Crystal & Symmetry & System & Theory & Remark & Result & observed \\
\hline
Ti3NbCoAl5 & P4mm & -2% uniaxial strain along [001] & r2SCAN & - & calculated band gap 0.00 eV & - \\
TmTlTe2 & R-3m & - & PBEsol & not the ground state & lattice constant a 4.373 Å; lattice constant c 23.45 Å; density 8.062 g/cm³; mean distance to the nearest neighbour 3.125 Å & a = 4.43, c = 24.25 Å (α-NaFeO2 type), density 7.58 g/cm³ (α-NaFeO2 type, X-ray density) \\
B3 beryllium telluride & - & +6.75% shear strain between [110] and [001] & LDA & - & calculated band gap 1.38 eV & unstrained BeTe (zinc blende, F-43m): band gap 2.8 eV (300 K, indirect, optical reflection) \\
CdHg$_2$Zn$_2$S$_5$ & No. 160 & - & Stillinger-Weber (force field) & - & bulk modulus 81 GPa & - \\
ScAg$_5$As & No. 123 & +2% biaxial strain in the (001) plane & SCAN+rVV10 & - & calculated band gap 0.00 eV & - \\
Ba$_2$Mn$_2$Rh$_2$As$_3$P & No. 5 & - & r2SCAN & - & density of states within about 0.2 eV of the Fermi level 0.557 states/eV per atom & - \\
α-tungsten(VI) oxide & No. 130 & - & TPSSh & doubtful: the cell's symmetry or starting geometry may have kept it from a lower structure & onset of strong absorption (10 per μm) 2.607 eV; reflectance at 589 nm 23.50 %; refractive index at 589 nm 2.881; extinction coefficient at 589 nm 0.021; refractive index at 193 nm 1.158; extinction coefficient at 193 nm 1.812 & WO3 (P21/c): refractive index 2.5 (single crystal, 298 K, mean of principal indices, modified Chaulnes method) \\
Hg$_2$Be$_5$S$_7$ & No. 119 & - & PBEsol & - & hole mass (harmonic mean over directions) 0.566 m_e & - \\
ordered Zn$_{0.75}$Hg$_{0.25}$Se & No. 25 & - & r2SCAN & - & calculated smallest direct gap 0.963 eV & - \\
C$_6$H$_8$O$_2$ & No. 15 & at 8 GPa & PBEsol+D3 & - & calculated smallest direct gap 2.317 eV & - \\
Ag$_4$SiGeS$_6$ & No. 8 & at 2 GPa & PBEsol & - & electron effective mass 0.17 electron masses & - \\
niobium disulfide (NbS$_2$) & No. 136 & - & r2SCAN & - & density 4.257 g/cm³; mean distance to the nearest neighbour 2.427 Å; lattice constant a 6.039 Å; lattice constant c 3.359 Å; mean distance from the S site to its 3 nearest neighbours 2.457 Å & NbS2 (rhombohedral, R3m): density 4.4 g/cm³ (298 K) \\